{"formula": "ZrRh5Si", "sg": "P4/mmm, No. 123", "xc": "r²SCAN", "bare intraband plasma frequency ħω_p [eV]": 4.92, "minimum Drude plasma frequency over polarization directions [eV]": 4.63, "lowest plasmon frequency [eV]": 21.89, "plasmonic figure of merit −ε′/ε″ at 633 nm": 0.06, "solar absorptivity of the opaque material [%]": 38, "visible light transmittance of a 10 nm film [%]": 22}
{"formula": "1T-chromium ditelluride", "xc": "r²SCAN+rVV10", "ε1 at 633 nm": 5.1, "optical dielectric constant (imaginary part, 633 nm)": 7.4}
{"formula": "Li2BaPu2O7", "sg": "I4/mmm", "xc": "r²SCAN", "electron effective mass in the ab plane [m_0]": 7.5}
{"formula": "Eu2H2BrCl", "sg": "P4mm, No. 99", "xc": "r²SCAN", "absolute value of the nuclear quadrupole coupling constant of bromine [MHz]": 4.33, "highest NQR transition frequency for Br [MHz]": 2.16, "electric field gradient Vzz at Cl [×10²¹ V/m²]": -1.78, "EFG asymmetry parameter η at the Cl site": 0.00, "absolute value of the nuclear quadrupole coupling constant of chlorine [MHz]": 3.51, "highest NQR transition frequency for Cl [MHz]": 1.75}